First-principles data

Within PBEsol, rhombohedral HgBe3Te3S in No. 160 is found to have a polycrystalline longitudinal sound velocity of 4.111 km s⁻¹, an aggregate shear-wave velocity V_S of 2.249 km s⁻¹ and an elastic-constant Debye temperature T_D of 263.9 K.
Within PBEsol, orthorhombic In2Au4ZrHf3 in No. 38 is found to have a polycrystalline longitudinal sound velocity of 4.065 km s⁻¹, an aggregate shear-wave velocity V_S of 2.131 km s⁻¹ and an elastic-constant Debye temperature T_D of 263.3 K.
A15 W3Si in Pm-3n was studied in PET-OMat-S (machine-learned potential), where its polycrystalline longitudinal sound velocity equals 5.507 km s⁻¹, its aggregate shear-wave velocity V_S equals 3.084 km s⁻¹ and its elastic-constant Debye temperature T_D equals 413.1 K.
Within r²SCAN, monoclinic Co7Nb2 in No. 12 (remark: doubtful) is found to have a polycrystalline longitudinal sound velocity of 5.758 km s⁻¹, an aggregate shear-wave velocity V_S of 2.900 km s⁻¹ and an elastic-constant Debye temperature T_D of 420.4 K.
rhombohedral PdPt2CaSr3 in No. 160 was studied in PBEsol, where its polycrystalline longitudinal sound velocity equals 3.276 km s⁻¹, its aggregate shear-wave velocity V_S equals 1.708 km s⁻¹ and its elastic-constant Debye temperature T_D equals 191.3 K.
orthorhombic Ni2TiTaSr2As4 in No. 21 was studied in PBEsol, where its polycrystalline longitudinal sound velocity equals 4.109 km s⁻¹, its aggregate shear-wave velocity V_S equals 2.099 km s⁻¹ and its elastic-constant Debye temperature T_D equals 258.8 K.
monoclinic CrTiHf2C4 in No. 12 was studied in r²SCAN, where its polycrystalline longitudinal sound velocity equals 7.028 km s⁻¹, its aggregate shear-wave velocity V_S equals 4.254 km s⁻¹ and its elastic-constant Debye temperature T_D equals 629.4 K.
Within PET-OMAD-S+D3(BJ) (machine-learned potential), triclinic In4Al2PAs5 in No. 1 is found to have a polycrystalline longitudinal sound velocity of 4.478 km s⁻¹, an aggregate shear-wave velocity V_S of 2.350 km s⁻¹ and an elastic-constant Debye temperature T_D of 267.5 K.
Within PBEsol, rhombohedral Ni9Lu2Mg in No. 160 is found to have a polycrystalline longitudinal sound velocity of 5.160 km s⁻¹, an aggregate shear-wave velocity V_S of 2.735 km s⁻¹ and an elastic-constant Debye temperature T_D of 386.7 K.
Within PET-OMat-S (machine-learned potential), Ca6Mg2N in Fm-3m is found to have a polycrystalline longitudinal sound velocity of 4.702 km s⁻¹, an aggregate shear-wave velocity V_S of 2.415 km s⁻¹ and an elastic-constant Debye temperature T_D of 257.5 K.
Within PET-MAD-S 1.6 (machine-learned potential), cubic SnAuCu in No. 216 is found to have a polycrystalline longitudinal sound velocity of 3.259 km s⁻¹, an aggregate shear-wave velocity V_S of 1.266 km s⁻¹ and an elastic-constant Debye temperature T_D of 159.9 K.
monoclinic ordered ZrTe1.5Se0.5 in No. 8 was studied in PBEsol, where its polycrystalline longitudinal sound velocity equals 4.162 km s⁻¹, its aggregate shear-wave velocity V_S equals 2.325 km s⁻¹ and its elastic-constant Debye temperature T_D equals 265.6 K.
Within PBEsol, orthorhombic Ni4Co5Mn in No. 47 (remark: doubtful) is found to have a polycrystalline longitudinal sound velocity of 6.585 km s⁻¹, an aggregate shear-wave velocity V_S of 3.738 km s⁻¹ and an elastic-constant Debye temperature T_D of 567.8 K.
Within PBEsol, RuFeP2 in Pmc21 is found to have a polycrystalline longitudinal sound velocity of 7.273 km s⁻¹, an aggregate shear-wave velocity V_S of 4.049 km s⁻¹ and an elastic-constant Debye temperature T_D of 586.0 K.
monoclinic In4GaAsPSb3 in No. 6 was studied in PET-MAD-S 1.6 (machine-learned potential), where its polycrystalline longitudinal sound velocity equals 3.854 km s⁻¹, its aggregate shear-wave velocity V_S equals 2.081 km s⁻¹ and its elastic-constant Debye temperature T_D equals 221.4 K.
orthorhombic Ni4TaZrSi4 in No. 65 was studied in SG4, where its polycrystalline longitudinal sound velocity equals 6.338 km s⁻¹, its aggregate shear-wave velocity V_S equals 3.324 km s⁻¹ and its elastic-constant Debye temperature T_D equals 471.0 K.